Ag6AsO8P (R3, no. 146) (-4.5% biaxial strain in the (10-10) plane) was studied in DFT-PBEsol, where its strain energy equals 6.655 meV per atom and its mean in-plane normal stress in the tension-positive convention equals -1.129 GPa.